formula, space group, theory, remark, alloy formation enthalpy from the Pnma parent compounds PtSi and PtGe [meV per atom]
ordered PtSi0.5Ge0.5, Pmc21, PBE, doubtful: it includes the strain energy of another functional's geometry, 14.11